Compound, Symmetry, System, Method, Result
Ag3CuSc4O8, R-3m, -, MACE-MPA-0 (machine-learned potential), ΔE_f -2.4 eV per atom
Sn3Pd12Ti, P4/mmm, "V_Pd⁰ (site 5 of 5), 32-atom simulation cell, with respect to the elemental phases", DFT (r2SCAN), ΔE_f 1.1 eV